Calculated properties

When an O atom (bonded to 2 In and 1 Zn at 1.96 to 2.11 Å) in a-In–Ga–Zn–O with cation ratio In:Ga:Zn = 5:1:6 (melt-quench model no. 7, without defects) is calculated with LAK on r2SCAN geometries (remark: such values missed their lab check; a learned potential made the glass; the sign means little, as η is near 1), the ¹⁷O quadrupole coupling constant (C_Q) is -4.70 MHz.
When an O atom (bonded to 2 In and 1 Ga at 1.84 to 2.14 Å) in amorphous ternary oxide containing indium and gallium in a mole ratio of 3 to 1 (melt-quench model no. 6, without defects) is calculated with LAK on r2SCAN geometries (remark: such values missed their lab check; a learned potential made the glass), the ¹⁷O quadrupole coupling constant (C_Q) is 4.29 MHz.
When an O atom (bonded to 3 In and 1 Zn; 2.73 Å from the defect) at an O vacancy holding two H (charge +2; as one H on metal and a hydroxyl; the missing O was bonded to 2 In and 2 Zn; nearest metals Zn at 2.2 Å, In at 2.2 Å, Zn at 2.3 Å, In at 2.6 Å and In at 2.9 Å) in amorphous In-Zn oxide (In:Zn = 2:1) is calculated with LAK on r2SCAN geometries (remark: such values missed their lab check; a learned potential made the glass; includes a lasting rearrangement of the glass), the ¹⁷O quadrupole coupling constant (C_Q) is 1.48 MHz.
When an O atom (of a hydroxyl; neighbours Ga at 1.88 Å (which has 4 O), In at 2.17 Å (5 O); H at 0.983 Å; 0.98 Å from the defect) at an O vacancy holding two H (charge +2; as one H on metal and a hydroxyl; the missing O was bonded to 1 In and 2 Ga; nearest metals Ga at 1.9 Å, In at 1.9 Å, Ga at 3.1 Å, Ga at 3.2 Å and Ga at 3.6 Å) in a-In–Ga–Zn–O with cation ratio In:Ga:Zn = 2:3:1 is calculated with HSE06 on r2SCAN geometries (remark: such values missed their lab check; a learned potential made the glass; includes a lasting rearrangement of the glass), the ¹⁷O quadrupole coupling constant (C_Q) is 7.50 MHz and the asymmetry parameter of the nuclear quadrupole interaction is 0.53.
We ran HSE06 on r2SCAN geometries on an O atom (bonded to 2 Ga and 1 Zn; 3.01 Å from the defect) at an O vacancy with one H 4.0 Å away (charge -1; as H on metal; the missing O was bonded to 2 In and 1 Ga; the metals nearest to the vacant site are Zn at 1.7 Å, In at 2.0 Å, In at 2.5 Å, Zn at 3.0 Å and Ga at 3.5 Å) in InGaZnO4 (amorphous, quench rate = 270 K/ps) (remark: such values missed their lab check; a learned potential made the glass; it may ionize in a larger cell; metals trap two of the electrons, and in HSE06 such forms are almost never as stable as charge +1; the sign means little, as η is near 1) and found that its ¹⁷O quadrupole coupling constant (C_Q) is 3.24 MHz.
When an O atom (bonded to 3 Ga at 1.88 to 1.96 Å) in amorphous ternary oxide containing indium and gallium in a mole ratio of 1 to 5 (melt-quench model no. 8, without defects) is calculated with LAK on r2SCAN geometries (remark: such values missed their lab check; a learned potential made the glass), the ¹⁷O quadrupole coupling constant (C_Q) is 4.54 MHz.
We ran LAK on r2SCAN geometries on an O atom (bonded to 1 In and 2 Ga at 1.81 to 2.09 Å) in a-In–Ga–Zn–O with cation ratio In:Ga:Zn = 1:4:1 (melt-quench model no. 5, without defects) (remark: such values missed their lab check; a learned potential made the glass) and found that its ¹⁷O quadrupole coupling constant (C_Q) is 4.76 MHz.
We ran HSE06 on r2SCAN geometries on an O atom (neighbours Zn at 1.93 Å (which has 4 O), Zn at 1.96 Å (4 O), In at 2.03 Å (5 O); 3.91 Å from the defect) at an O vacancy holding one H (charge +1; as H on metal; the missing O was bonded to 1 In and 2 Zn; nearest metals Zn at 1.9 Å, Zn at 1.9 Å, In at 2.8 Å, Ga at 3.2 Å and Ga at 3.4 Å) in amorphous In-Ga-Zn oxide (In:Ga:Zn = 1:1:2) (remark: such values missed their lab check; a learned potential made the glass) and found that its ¹⁷O quadrupole coupling constant (C_Q) is 5.02 MHz and its asymmetry parameter of the nuclear quadrupole interaction is 0.61.